First-principles data

Ag2In2Te3Se in C2 by HSE06+SOC → electrical conductivity per relaxation time σ/τ of the undoped material at 600 K 0.0012 ×10¹⁸ per Ω m s, electrical conductivity per relaxation time σ/τ of the undoped material at 900 K 0.031 ×10¹⁸ per Ω m s
BaScSe2F in P4/mmm, T/K = 300 by r2SCAN → 50% thermal conductivity accumulation frequency at 100 nm grain size 137 1/cm, 90% thermal conductivity accumulation frequency at 100 nm grain size 247 1/cm
kesterite Ag2ZnGeS4 in I-4 by r2SCAN → highest lattice vibrational frequency 397 1/cm, zone-center wavenumber νLO of the highest longitudinal mode 396 1/cm, phonon band centre 190 1/cm, Debye temperature θD from the average phonon frequency 365 K, largest gap in the phonon spectrum 45 1/cm, ZPE 35.4 meV per atom
CrAsTe in Pca21, at 600 K by r2SCAN → 50% thermal conductivity accumulation frequency at 100 nm grain size 64 1/cm, 90% thermal conductivity accumulation frequency at 100 nm grain size 103 1/cm
chromium gallium carbide in P63/mmc, Cr 2p core-level photoemission, reference: chromium, in space group 229 by r2SCAN → binding energy relative to the Fermi level 573.77 eV, core-electron binding energy shift (ΔCEBE) -0.49 eV, initial-state contribution to the core-level shift -0.52 eV, final-state contribution to the core-level shift 0.03 eV
TbCu3Fe4O12 in Im-3 by r2SCAN+U (remark: 4f levels left out) → ΔE_hull 19 meV per atom, calculated density 6.35 g cm⁻³, μ_net without 4f moments 0.00 μB per formula unit
In2O(PO4) in P-1, T/K = 600 by r2SCAN → 50% thermal conductivity accumulation frequency at 100 nm grain size 60 1/cm, 90% thermal conductivity accumulation frequency at 100 nm grain size 357 1/cm
ErPtSb in F-43m by r2SCAN → highest lattice vibrational frequency 175 1/cm, zone-center wavenumber νLO of the highest longitudinal mode 152 1/cm, phonon band centre 118 1/cm, Debye temperature θD from the average phonon frequency 226 K, largest gap in the phonon spectrum 0 1/cm, ZPE 21.9 meV per atom
MoZn7 in Fm-3m by HSE06+SOC → thermoelectric power of the undoped crystal at room temperature with density-of-states scattering 8 μV K⁻¹, thermoelectric power of the undoped crystal at 600 K with density-of-states scattering 15 μV K⁻¹, thermoelectric power of the undoped crystal at 900 K with density-of-states scattering 19 μV K⁻¹
Cu2ZnSiSe2S2 in Fmm2, n-type carriers by r2SCAN+SOC → largest ratio of power factor to scattering time at room temperature 4.8 ×10¹⁰ W/(m K² s), largest ratio of power factor to scattering time at 600 K 19 ×10¹⁰ W/(m K² s), largest ratio of power factor to scattering time at 900 K 41 ×10¹⁰ W/(m K² s)
dicalcium stannate in Imma, T/K = 300 by r2SCAN → lattice contribution to the thermal conductivity parallel to a 15 W/m·K, κ_lat (b axis) 11 W/m·K, c-axis lattice thermal conductivity 12 W/m·K
Heusler LiAg2Sn in Fm-3m by r2SCAN → frequency of the most intense Raman mode 83 1/cm
SiAsS3 in C2/m by r2SCAN+rVV10 → V/N 22.3 Å^3/atom
ZrP2S6 in P42/m, electrons by HSE06+SOC → thermoelectric power at 900 K and a carrier density of 1e+18 cm⁻³ -638 μV K⁻¹, thermoelectric power at 900 K and a carrier density of 1e+19 cm⁻³ -441 μV K⁻¹, thermoelectric power at 900 K and a carrier density of 1e+20 cm⁻³ -252 μV K⁻¹, thermoelectric power at 900 K and a carrier density of 1e+21 cm⁻³ -106 μV K⁻¹
AgSb(PO4)2 in P-3 by r2SCAN (remark: has imaginary modes; without LO-TO splitting) → highest-frequency Γ mode without LO–TO splitting 1264 1/cm
Na2LiAlF6 in P21/c by r2SCAN → rms vibrational amplitude of Al in the a direction at 298 K 0.080 Å, u_rms(Al) along b at 298 K 0.079 Å, rms thermal displacement of Al atoms parallel to c at 298 K 0.079 Å, rms vibrational amplitude of F in the a direction at 298 K 0.107 Å, u_rms(F) along b at 298 K 0.107 Å, rms thermal displacement of F atoms parallel to c at 298 K 0.107 Å